Computed values

formula & symmetry & case & experiment & theory & remark & result \\
\hline
ordered MoSSe$_{0.25}$Te$_{0.75}$ & P3m1, #156 & - & - & PBE+D3(BJ) & - & unit cell dimension a 3.285 Å; c 25.51 Å; density ρ 6.785 g/cm³; mean nearest-neighbor separation 2.520 Å; shortest Se nearest-neighbour distance 2.536 Å; longest Se–X distance (X = first-shell neighbor) 2.536 Å \\
ordered Hf$_{0.5}$Ti$_{0.5}$O$_2$ & Pnc2, #30 & under biaxial strain of -2.4% in the (001) plane & - & DFT-PBE & doubtful & hole effective mass (harmonic mean over directions) 1.355 m_0 \\
HfZrCN & R3m, #160 & - & - & DFT (LDA) & - & heat of formation -1.6 eV per atom \\
CuAsSe$_2$ & I-42d, #122 & - & - & DFT-PBE & doubtful: it includes the strain energy of another functional's geometry & ΔE relative to R3m 27.84 meV/atom \\
B3P2As & Cmc21 & - & - & DFT-PBEsol & - & calculated band-gap energy 0.9 eV \\
Cu$_2$In$_5$ & I4/mmm, #139 & - & - & PBE+D3(BJ) & - & electronic DOS in a window of about ±0.2 eV centered on the Fermi energy 0.447 states/eV per atom \\
PdNi$_7$Si$_8$ & Cm, #8 & - & - & DFT-PBEsol & - & shortest Ni nearest-neighbour distance 2.250 Å; longest Ni–X distance (X = first-shell neighbor) 2.716 Å \\
ordered AlP$_{0.75}$As$_{0.25}$ & I-42m, #121 & under biaxial strain of -0.5% in the (001) plane & - & DFT-PBEsol & - & lattice strain perpendicular to the (001) planes 0.513 % \\
Zr3NbN4 & Pm-3m & - & - & SevenNet-l3i5 (machine-learned potential) & - & longitudinal acoustic velocity (polycrystalline average) 7.419 km s⁻¹; transverse elastic wave velocity in the polycrystal 3.938 km s⁻¹; Debye temperature from elastic constants 573.0 K \\
ScTaSbP & P-6m2, #187 & ordered P-6m2 structure with 35% unlike-atom pairs & - & DFT-PBEsol & - & density ρ 8.163 g/cm³; mean nearest-neighbor separation 2.587 Å; unit cell dimension a 3.673 Å; c 26.37 Å \\
c-zirconium dioxide & - & under an applied pressure of 9 GPa & ZrO2 (cubic fluorite, Fm-3m) at ambient pressure: band gap 5.8 eV (indirect) & DFT-PBE & - & calculated band-gap energy 3.4 eV \\
Rb₂PbCdI₆ & No. 123 & - & - & rVV10 & - & calculated direct gap E$_g$,dir 1.530 eV \\
HfNb2CN2 & P-3m1 & - & - & DFT-PBEsol & - & electronic DOS in a window of about ±0.2 eV centered on the Fermi energy 0.376 states/eV per atom \\
gallium antimonide & I-4m2, #119 & - & - & WC & - & electronic DOS in a window of about ±0.2 eV centered on the Fermi energy 0.407 states/eV per atom; Fermi-surface average of v$_F$ 11.79 10⁵ m/s \\
ordered Sr$_{0.5}$Ca$_{0.5}$Hf$_{0.5}$Zr$_{0.5}$O$_3$ & F-43m, #216 & - & - & DFT-r2SCAN & - & calculated direct gap E$_g$,dir 4.064 eV \\
Cu$_2$CdTiTe$_4$ & I-42m, #121 & -1% uniaxial strain parallel to [110] & - & DFT-PBE & doubtful: the gap is so narrow that the bands may be inverted & average electron effective mass 0.76 m_0 \\
K2PbGeO4 & C2 & - & - & DFT-r2SCAN & - & cell volume per atom 18 Å³/atom \\
IrAl & P3m1 & -3% biaxial strain in the (0001) plane & - & DFT-PBE & - & electronic DOS in a window of about ±0.2 eV centered on the Fermi energy 0.591 states/eV per atom; strain-induced change in total energy 32.72 meV/atom; mean in-plane stress (negative in compression) -13.04 GPa \\
ordered Al$_{0.75}$Ga$_{0.25}$H$_3$ & R-3m, #166 & - & - & SevenNet-0 (machine-learned potential) & - & heat of formation 0.0 eV per atom \\
aluminum phosphide & F-43m, #216 & at the lattice parameters of AlAs & unstrained AlP (F-43m): zone-centre TO phonon 54.6 meV, or 440 cm⁻¹ (300 K) & PET-MAD-S 1.6+D3(BJ) (machine-learned potential) & without LO-TO splitting & maximum zone-center phonon frequency (no LO-TO splitting) 387 cm^-1 \\
TaInS$_2$ & P-6m2, #187 & - & - & DFT-PBE & - & heat of formation -0.9 eV per atom \\
tungsten ditelluride & - & freestanding sheet, in-plane uniaxial ε = +3%, ⊥ shortest lattice translation & - & DFT-PBE & - & electronic DOS in a window of about ±0.2 eV centered on the Fermi energy 0.225 states/eV per atom \\
ordered Zr$_{0.5}$Ti$_{0.5}$As & P-6m2, #187 & ordered P-6m2 structure with 9% unlike-atom pairs & - & DFT-PBEsol & - & electronic DOS in a window of about ±0.4 eV centered on the Fermi energy 0.434 states/eV per atom; total energy minus that of the P-6m2 configuration in which 27% of pairs are unlike 4.619 meV/atom \\
B2 MgLu & - & - & - & DFT-r2SCAN & - & electronic DOS in a window of about ±0.2 eV centered on the Fermi energy 0.942 states/eV per atom; Fermi-surface average of v$_F$ 4.613 10⁵ m/s \\
InScZnO4 & R3m & - & - & MACE-MPA-0 (machine-learned potential) & - & heat of formation -2.3 eV per atom \\
Bi$_2$TaSbO$_8$ & Cm, #8 & under biaxial strain of +0.75% in the (010) plane & - & SevenNet-0 (machine-learned potential) & - & cell volume per atom 14 Å³/atom \\
ordered Sn$_{0.25}$Ge$_{0.75}$Se & Pm, #6 & - & - & rev-vdW-DF2 & - & cell volume per atom 25 Å³/atom \\
MoS2 & - & sheet, +1.6% uniaxial strain in its plane, at right angles to a shortest lattice vector & - & DFT-PBE & without LO-TO splitting & maximum zone-center phonon frequency (no LO-TO splitting) 456 cm^-1 \\
ordered Ga$_{0.5}$Al$_{0.5}$As & Pmc2$_1$, #26 & - & - & DFT-PBEsol & - & average electron effective mass 0.09 m_0 \\
Pd$_3$Cu$_3$Sn$_2$ & R-3m, #166 & - & - & SevenNet-l3i5 (machine-learned potential) & - & cell volume per atom 16 Å³/atom \\
ordered YSc$_{0.5}$In$_{0.5}$N$_2$ & P2/m, #10 & - & - & rSCAN & - & calculated band-gap energy 1.2 eV \\
germanium diselenide & Fdd2, #43 & - & - & SevenNet-0 (machine-learned potential) & doubtful: it relaxed to a cell whose proportions differ from the given one's by over 8% & cell volume per atom 36 Å³/atom \\